Simulation summary

Crystal & Case & Method & Remark & Energy change from the stoichiometric interface (relative to F2 at 0 K, uncorrected) [eV per F added] \\
\hline
Pt(111)/wz-AlN(0001)/Pt(111) heterostructure under short-circuit conditions & 8 cation planes thick, fcc Pt strained to fit the film, single domain, with 1/3 F added for each outermost cation at its top interface, polarized toward the top interface & LDA on r2SCAN+rVV10 geometries & not checked against measurements; an electrode reconstructed; an electrode reconstructed in the reference capacitor; includes any change in the interface's reconstruction & -2.10 \\
Pt(111)/wz-Al$_{0.67}$Sc$_{0.33}$N(0001)/Pt(111) heterostructure under short-circuit conditions & 8 cation planes thick, ordered alloy with zigzag chains of the rarer cation, fcc Pt strained to fit the film, single domain, with 1/3 F added for each outermost cation at its top interface, polarized toward the top interface & PBEsol with a finer k-mesh on r2SCAN+rVV10 geometries & not checked against measurements; includes any change in the interface's reconstruction & -2.63 \\